First-principles data

When ZrCuAg2 (I-4m2, tetragonal) is calculated with DFT (LDA), the electronic DOS in a window of about ±0.2 eV centered on the Fermi energy is 0.786 states/eV per atom and the mean carrier speed at the Fermi energy is 4.008 10⁵ m/s.

When Ta2W2MoN5 (P3m1, trigonal) is calculated with PET-OMat-S (machine-learned potential), the c44 is 124.9 GPa, the ν_VRH is 0.300, the longitudinal sound speed in the polycrystalline material is 6.294 km/s, the isotropic aggregate V_S is 3.367 km/s and the Debye temperature from elastic wave velocities is 509.8 K.